triclinic Ag$_3$Zr$_2$F$_{14}$ (space group P$\bar{1}$, No. 2)
functional: r²SCAN
mean atomic volume: 15 Å³ per atom

Mg4Sb2Te (space group I-42d)
functional: r²SCAN+rVV10
remark: no self-trapped carrier was found
hole self-trapping energy: 0.00 eV